formula & space group & method & shear modulus [GPa] & Young's modulus [GPa] \\
\hline
Ta2AuAl3 & P63/mmc & r2SCAN & 112 & 277 \\